First-principles data

* Hf₂N₂Po (P3̄m1): r²SCAN+rVV10 magnetization M 0.00 Bohr magnetons per atom
* CaThSc₂Si₂ (P2₁/m): r²SCAN magnetization M 0.36 Bohr magnetons per atom
* AlAsO₄ (aluminum arsenate) (Pnma): PBEsol magnetization M 0.00 Bohr magnetons per atom
* HgBe₁₅S₁₆ (I4̄3m): r²SCAN magnetization M 0.00 Bohr magnetons per atom